crystal & space group & theory & result \\
\hline
Cr$_2$ScMnSe$_6$ & R3 & r2SCAN & field gradient Vzz (Mn) 0.11 ×10²¹ V/m²; field gradient's asymmetry (Mn) 0.00; quadrupole coupling size (Mn) 0.905 MHz; highest NQR line (Mn) 0.272 MHz; field gradient Vzz (Sc) 0.07 ×10²¹ V/m²; field gradient's asymmetry (Sc) 0.00 \\
MnHf$_4$Sb$_2$ & I4/mcm & r2SCAN & field gradient Vzz (Hf) 10.7 ×10²¹ V/m²; field gradient's asymmetry (Hf) 0.49; quadrupole coupling size (Hf) 869 MHz; highest NQR line (Hf) 182 MHz; field gradient Vzz (Mn) 0.88 ×10²¹ V/m²; field gradient's asymmetry (Mn) 0.00 \\
SnCs$_6$Cl$_8$ & R$\bar{3}$ & r²SCAN+rVV10 & field gradient Vzz (Cs) 3.48 ×10²¹ V/m²; field gradient's asymmetry (Cs) 0.48; quadrupole coupling size (Cs) 0.289 MHz; highest NQR line (Cs) 0.060 MHz; field gradient Vzz (Sn) 1.01 ×10²¹ V/m²; field gradient's asymmetry (Sn) 0.00 \\
Pd2Pt8Sb & C2/m & r2SCAN & field gradient Vzz (Pd) 1.80 ×10²¹ V/m²; field gradient's asymmetry (Pd) 0.27; quadrupole coupling size (Pd) 28.7 MHz; highest NQR line (Pd) 8.47 MHz; field gradient Vzz (Sb) 3.53 ×10²¹ V/m²; field gradient's asymmetry (Sb) 0.81 \\
AlRh$_3$Ca$_2$ & R$\bar{3}$m & r2SCAN & field gradient Vzz (Ca) 0.53 ×10²¹ V/m²; field gradient's asymmetry (Ca) 0.00; quadrupole coupling size (Ca) 0.527 MHz; highest NQR line (Ca) 0.113 MHz; field gradient Vzz (Rh) -8.90 ×10²¹ V/m²; field gradient's asymmetry (Rh) 0.44 \\
C$_{14}$H$_{18}$ClNO$_3$ & P$\bar{1}$ & r²SCAN+rVV10 & field gradient Vzz (N) -9.68 ×10²¹ V/m²; field gradient's asymmetry (N) 0.28; quadrupole coupling size (N) 4.79 MHz; highest NQR line (N) 3.92 MHz; field gradient Vzz (Cl) 34.5 ×10²¹ V/m²; field gradient's asymmetry (Cl) 0.08 \\
LaFeCoP2 & I-4m2 & r2SCAN & field gradient Vzz (Co) -1.22 ×10²¹ V/m²; field gradient's asymmetry (Co) 0.00; quadrupole coupling size (Co) 12.4 MHz; highest NQR line (Co) 2.66 MHz; field gradient Vzz (P) -0.86 ×10²¹ V/m²; field gradient's asymmetry (P) 0.12 \\
Ga$_2$ScCa & P4/mmm & r2SCAN & field gradient Vzz (Ca) -1.08 ×10²¹ V/m²; field gradient's asymmetry (Ca) 0.00; quadrupole coupling size (Ca) 1.07 MHz; highest NQR line (Ca) 0.229 MHz; field gradient Vzz (Sc) 2.41 ×10²¹ V/m²; field gradient's asymmetry (Sc) 0.00 \\
MnZn$_2$K$_2$Te$_4$ & C2/m & r²SCAN+rVV10 & field gradient Vzz (K) -0.34 ×10²¹ V/m²; field gradient's asymmetry (K) 0.21; quadrupole coupling size (K) 0.503 MHz; highest NQR line (K) 0.253 MHz; field gradient Vzz (Zn) -2.72 ×10²¹ V/m²; field gradient's asymmetry (Zn) 0.29 \\
MgCaBaSbAs & Cmc2$_1$ & r²SCAN+rVV10 & field gradient Vzz (Sb) 6.90 ×10²¹ V/m²; field gradient's asymmetry (Sb) 0.97; quadrupole coupling size (Sb) 90.6 MHz; highest NQR line (Sb) 24.1 MHz; field gradient Vzz (As) 4.72 ×10²¹ V/m²; field gradient's asymmetry (As) 0.31 \\
Ir$_5$ScY$_4$ & P4/mmm & r2SCAN & field gradient Vzz (Sc) -0.13 ×10²¹ V/m²; field gradient's asymmetry (Sc) 0.00; quadrupole coupling size (Sc) 0.674 MHz; highest NQR line (Sc) 0.144 MHz \\
AlGa$_5$Ru$_6$ & Cmmm & r2SCAN & field gradient Vzz (Al) 0.04 ×10²¹ V/m²; field gradient's asymmetry (Al) 0.02; quadrupole coupling size (Al) 0.146 MHz; highest NQR line (Al) 0.044 MHz \\
MoYSi & Pnma & r2SCAN & field gradient Vzz (Y) 2.23 ×10²¹ V/m²; field gradient's asymmetry (Y) 0.37; field gradient Vzz (Mo) 6.34 ×10²¹ V/m²; field gradient's asymmetry (Mo) 0.77; quadrupole coupling size (Mo) 3.37 MHz; highest NQR line (Mo) 0.927 MHz \\
Sn$_4$Ag$_4$Y$_2$La & Immm & r2SCAN & field gradient Vzz (Ag) -2.42 ×10²¹ V/m²; field gradient's asymmetry (Ag) 0.20 \\
C6H15BrN3NaO3 & P31c & r²SCAN+rVV10 & field gradient Vzz (Na) -0.32 ×10²¹ V/m²; field gradient's asymmetry (Na) 0.00; quadrupole coupling size (Na) 0.801 MHz; highest NQR line (Na) 0.401 MHz; field gradient Vzz (O) -16.4 ×10²¹ V/m²; field gradient's asymmetry (O) 0.92 \\
PdSc$_2$Ge & P2$_1$/m & r2SCAN & field gradient Vzz (Pd) 12.3 ×10²¹ V/m²; field gradient's asymmetry (Pd) 0.14; quadrupole coupling size (Pd) 197 MHz; highest NQR line (Pd) 58.8 MHz; field gradient Vzz (Ge) 4.42 ×10²¹ V/m²; field gradient's asymmetry (Ge) 0.33 \\
RhNiSi & P4/nmm & r2SCAN & field gradient Vzz (Si) -1.98 ×10²¹ V/m²; field gradient's asymmetry (Si) 0.00 \\
C$_{12}$H$_{15}$NO$_2$ & P2$_1$ & r²SCAN+rVV10 & field gradient Vzz (N) -9.35 ×10²¹ V/m²; field gradient's asymmetry (N) 0.13; quadrupole coupling size (N) 4.62 MHz; highest NQR line (N) 3.61 MHz \\
UAsSe$_4$ & P2/m & r²SCAN+rVV10 & field gradient Vzz (As) 4.90 ×10²¹ V/m²; field gradient's asymmetry (As) 0.99; quadrupole coupling size (As) 36.8 MHz; highest NQR line (As) 21.2 MHz \\
LaAc2ThP4 & P2/m & r²SCAN+rVV10 & field gradient Vzz (La) 1.96 ×10²¹ V/m²; field gradient's asymmetry (La) 0.35; quadrupole coupling size (La) 9.74 MHz; highest NQR line (La) 2.06 MHz; field gradient Vzz (Th) 4.06 ×10²¹ V/m²; field gradient's asymmetry (Th) 0.39 \\
NiPtTe2 & P3m1 & r²SCAN+rVV10 & field gradient Vzz (Ni) -2.43 ×10²¹ V/m²; field gradient's asymmetry (Ni) 0.02; quadrupole coupling size (Ni) 9.52 MHz; highest NQR line (Ni) 4.76 MHz \\
NiTcO2 & C2/m & r²SCAN+U & field gradient Vzz (Ni) 4.37 ×10²¹ V/m²; field gradient's asymmetry (Ni) 0.97; quadrupole coupling size (Ni) 17.1 MHz; highest NQR line (Ni) 9.82 MHz; field gradient Vzz (Tc) 23.2 ×10²¹ V/m²; field gradient's asymmetry (Tc) 0.17 \\
Nb$_2$SiC & P6$_3$/mmc & r2SCAN & field gradient Vzz (C) -0.08 ×10²¹ V/m²; field gradient's asymmetry (C) 0.00 \\
C$_{16}$H$_8$O$_8$Th & C2/c & r²SCAN+rVV10 & field gradient Vzz (Th) 21.4 ×10²¹ V/m²; field gradient's asymmetry (Th) 0.10; quadrupole coupling size (Th) 1606 MHz; highest NQR line (Th) 481 MHz \\
BaSrIrO4 & I4mm & r2SCAN & field gradient Vzz (Ba) -2.46 ×10²¹ V/m²; field gradient's asymmetry (Ba) 0.00; quadrupole coupling size (Ba) 14.1 MHz; highest NQR line (Ba) 7.03 MHz; field gradient Vzz (Sr) -1.44 ×10²¹ V/m²; field gradient's asymmetry (Sr) 0.00 \\
Ni$_4$Sc$_3$ & R$\bar{3}$ & r2SCAN & field gradient Vzz (Sc) -1.07 ×10²¹ V/m²; field gradient's asymmetry (Sc) 0.29; quadrupole coupling size (Sc) 5.68 MHz; highest NQR line (Sc) 1.21 MHz \\
Ta$_9$O$_{25}$As & I$\bar{4}$ & r2SCAN & field gradient Vzz (As) 5.10 ×10²¹ V/m²; field gradient's asymmetry (As) 0.00; quadrupole coupling size (As) 38.4 MHz; highest NQR line (As) 19.2 MHz \\
BiAgSrF$_6$ & P4$_2$nm & r2SCAN & field gradient Vzz (Bi) 11.6 ×10²¹ V/m²; field gradient's asymmetry (Bi) 0.60; quadrupole coupling size (Bi) 118 MHz; highest NQR line (Bi) 19.1 MHz \\
Ag$_3$Gd$_3$GeSi$_2$ & P$\bar{6}$2m & r2SCAN & field gradient Vzz (Gd) 7.90 ×10²¹ V/m²; field gradient's asymmetry (Gd) 0.38; quadrupole coupling size (Gd) 243 MHz; highest NQR line (Gd) 124 MHz; field gradient Vzz (Ag) -2.97 ×10²¹ V/m²; field gradient's asymmetry (Ag) 0.37 \\
Al$_{18}$Cr$_2$Mg$_3$ & Fd$\bar{3}$m & r2SCAN & field gradient Vzz (Cr) -1.53 ×10²¹ V/m²; field gradient's asymmetry (Cr) 0.00; quadrupole coupling size (Cr) 5.54 MHz; highest NQR line (Cr) 2.77 MHz \\
silver hexafluoroantimonate & P4$_2$/mcm & r2SCAN & field gradient Vzz (Ag) 0.84 ×10²¹ V/m²; field gradient's asymmetry (Ag) 0.00; field gradient Vzz (Sb) 1.58 ×10²¹ V/m²; field gradient's asymmetry (Sb) 0.45; quadrupole coupling size (Sb) 20.7 MHz; highest NQR line (Sb) 6.00 MHz \\
Tl3WBr6 & P21/c & r²SCAN+U+rVV10 & field gradient Vzz (W) -1.31 ×10²¹ V/m²; field gradient's asymmetry (W) 0.60 \\